DFT results

| Compound | System | Method | Remark | log10 k (s⁻¹) for barrier crossing from the adsorbed state, 800 °C | log10 k (s⁻¹) for barrier crossing from the adsorbed state, 1000 °C |
|---|---|---|---|---|---|
| Cl-terminated Si(001)-(2×1) with rebonded SB steps | reaction Si2H6(g) + Cl* → SiH3* + SiH3Cl(g) (exchange with a surface group; the two bonds swap partners) at a surface Si atom that is rebonded to a step, 4.73 nm² cell | transition-state theory on HSE06-D3(BJ)//r²SCAN+rVV10 with a ωB97M-V cluster correction | not checked against measurements | 0.9 | 2.6 |